First-principles data

| crystal | system | theory | remark | quadrupole coupling C_Q of ¹⁷O [MHz] |
|---|---|---|---|---|
| low-density a-InGaZnO4 model with ρ = 5.24 g·cm⁻³ | O atom (bonded to 1 In, 1 Ga and 1 Zn; 3.40 Å from the defect) at an O vacancy (charge 0; the missing O was bonded to 2 In and 1 Zn; nearest metals In at 1.8 Å, Zn at 2.1 Å, In at 2.5 Å, Ga at 3.1 Å and Ga at 3.6 Å) | LAK on r²SCAN geometries | such values missed their lab check; a learned potential made the glass | -3.69 |